Q: What does DD-RSH-CAM give for a sulfur vacancy in P1 S1 Se3 Y1 [P-1] (remark: further charges may be stable)?
A: The donor level (0/+) above Ev is 1.01 eV and the donor level (0/+) below Ec is 1.58 eV.

Task: estimate the HSE06 result for a niobium vacancy in Cl3 Nb1 Se1 [P2/c].
Answer: acceptor level (-/0) above Ev 0.83 eV, acceptor level (-/0) below Ec 0.98 eV, double acceptor level (2-/-) above Ev 1.77 eV and double acceptor level (2-/-) below Ec 0.04 eV